First-principles data

baddeleyite-type HfO₂, Liᵢ-In(Hf) complex, charge 0, atom: O with 2 Hf at 2.04 to 2.12 Å, 1 Li at 2.09 Å and 1 In at 2.17 Å, 2.1 Å from the defect
functional: HSE06 ΔSCF on r2SCAN geometries
remark: such values missed their lab check
core-level O 1s binding-energy shift (relative to the same site in the perfect crystal): -0.18 eV
core-level O 1s binding-energy shift (relative to the mean over O's sites in the perfect crystal): -0.44 eV

F-exchanged α-quartz SiO₂(0001) (9.7 geminal silanols per nm², 9.7 OH→F exchanges per nm²), one impact of a neutral 50 eV Ar atom, θi = 0°, b = 1.19 Å from F at +1.3 Å and 1.39 Å from Si at 0 Å relative to the top, T_slab = 0 K, depth positive below the host's top atom and negative above
functional: r2SCAN molecular dynamics
remark: one trajectory, not a mean
depth of the projectile (at 0.8 fs): -4.33 Å
depth of the projectile (at 5 fs): -3.68 Å
depth of the projectile (at 9.2 fs): -3.03 Å
depth of the projectile (at 13.5 fs): -2.38 Å
depth of the projectile (at 18.2 fs): -1.75 Å
depth of the projectile (at 23.2 fs): -1.13 Å

the reaction Ru(CH2CHCHCH2)(PhEt)* → Ru(CH2CHCHCH2)* + PhEt* on Ru(0001), PhEt: ethylbenzene
functional: rev-vdW-DF2
remark: this method missed its lab check; a bond is so stretched that an adsorbate may be little more than its pieces
activation barrier from the adsorbed reactant: 0.26 eV

hydroxylated Al₂O₃(0001) of the α phase, with 15.3 bridging OH groups per nm², reaction O-H* + AsCl3 → O-AsCl2* + HCl (first ligand exchange), in-plane supercell area of 1.37 nm²
functional: rev-vdW-DF2//r2SCAN+rVV10
remark: r2SCAN+rVV10 missed its lab check on barriers
activation barrier (from the adsorbed state): 0.37 eV
transition-state energy (relative to the separated reactants): -0.42 eV
reverse barrier (from the adsorbed products): 0.41 eV
overall barrier (largest rise from any state to a later one, desorption included): 0.53 eV

elementary step CH₂CH* + * → C₂H₂* + H* on Ir(100)
functional: optB88-vdW//rev-vdW-DF2
remark: not checked against measurements
reaction energy (each species adsorbed separately): -0.77 eV

interstitial O near the interface of nitrided SiO2 on Si(110), 9.4 Å into the Si from interface 2, bonded to 2 Si at charge 0
functional: HSE
remark: one site in one model; shallow levels aren't counted
stable charge across the gap of Si: 0.00 e

adsorbate-free Si(100) with buckled Si-Si dimers in a p(2×2) arrangement, surface Si atom (bonded to 3 Si, and to Cl and W of the adsorbate; 0.6 Å below the adsorbate-free surface's top heavy atom; one of 2 alike) beside reacted WCl5 (split into Cl3W (on Si) and 2 × Cl (on Si)), adsorbate coverage of 0.85 per nm²
functional: HSE06 ΔSCF on r2SCAN+rVV10 geometries
remark: its lab check passed, but had no case like this; other products may be lower
core-level Si 2p3/2 binding energy (from the vacuum level of the adsorbate-free surface, calibrated to one measured line): 105.26 eV
core-level Si 2p3/2 binding-energy shift (relative to the substrate's own line): 0.97 eV

hydroxylated β-Ga₂O₃(010) (5.8 terminal OH/nm², 5.8 bridging OH/nm²), C atom (in C5H7O2; bonded to 3 H and C; 2.8 Å above the adsorbate-free surface's top heavy atom) of reacted acetylacetone (enol) (split into C5H7O2 (on Ga) and H (on O)), adsorbate coverage of 0.73 per nm²
functional: PBEsol ΔSCF on r2SCAN+rVV10 geometries
remark: not checked against measurements; other products may be lower
core-level C 1s binding-energy shift (relative to C bonded to 3 H and C in gaseous Hacac, 1.49 Å from its heavy neighbour): -0.63 eV